Computed values

Y2ScN3 in P-3m1, #164 | HSE06 | theoretical electronic band gap: 0.99 eV